Formula & Symmetry & Case & Method & Remark & Anisotropic component (A∥ − A_iso)/2 of the ⁹¹Zr hyperfine tensor [MHz] \\
\hline
m-ZrO₂ & - & gallium-fluorine pair (Ga_{Zr}–Fᵢ), charge -1, spin 1/2, about C1 symmetry, nucleus: Zr with 7 O at 2.09 to 2.29 Å and 1 F at 2.15 Å, 2.22 Å from the atom with the most spin & HSE06 hybrid DFT & this charge is never the stable one; the isotropic part lacks core polarization & 0.76 \\
HfZrO4 & Pc & Sr on Hf's site next to Sr on Hf's site, polar orthorhombic phase, Hf and Zr in alternate (001) planes, charge -1, spin 1/2, about C1 symmetry, nucleus: Zr with 7 O at 2.02 to 2.29 Å, 3.99 Å from the atom with the most spin & DD-PBE0 on HSE06 geometries & this charge is never the stable one; the isotropic part lacks core polarization & -5.95 \\